[r²SCAN] YCoO3 (yttrium orthocobaltite) (Pnma, orthorhombic): energy of formation = -2.61 eV per atom
[r2SCAN+rVV10 with HSE06 band edges] CsSnSe3 (P-1, triclinic), S incorporated on the Se sublattice (SSe), 2i site at (0.23, 0.7, 0.21), under the growth conditions most favorable for the defect: formation energy with Fermi level at valence band top (charge 0) = 0.05 eV
[r2SCAN+rVV10] AgMg2InSe4 (001) (I-42m, tetragonal), half a plane of Mg termination above 2 Se, from the bulk band edges: electron affinity = 5.27 eV
[HSE06] CaAl12O19 (calcium hexaluminate) (P6_3mc, hexagonal), (10-10) slab, Ca (out of CaAl6O2) termination above O, half a plane of O, Al6O2 (out of CaAl6O2) and 2 O, from the bulk band edges: ionization potential = 7.19 eV
[r²SCAN] zinc-blende Si0.5Ge0.5 (F-43m, cubic), F-As pair (F_i–As_Si), ordered mixed crystal (remark: As_Si–F_i(+2) can rearrange into a lower defect): transition level above valence band (+2/0) = -0.19 eV
[r2SCAN with HSE06 band edges] Ga3AlN4 (Pm), Ga vacancy, site 1a at 0.5 0 0.67, in the growth that favours it most: formation energy with Fermi level at valence band top (charge +3) = 5.12 eV, formation energy with Fermi level at valence band top (charge +2) = 5.99 eV, formation energy with Fermi level at valence band top (charge 0) = 7.00 eV, formation energy with Fermi level at valence band top (charge -1) = 8.68 eV, formation energy with Fermi level at valence band top (charge -2) = 10.77 eV, formation energy with Fermi level at valence band top (charge -3) = 13.42 eV
[r²SCAN] CuAl2Si2O7F2 (Pnma), neutral F vacancy, F-rich: defect formation energy = 4.92 eV
[r²SCAN] GaSb (gallium(III) antimonide) (F-43m, cubic), migration of the Ru interstitial, zinc-blende, q=0, unpaired electrons: 2 (remark: The search reached its limit of time before it had tried every likely hop, so a lower path is likelier than usual): migration barrier (in all three dimensions) = 0.77 eV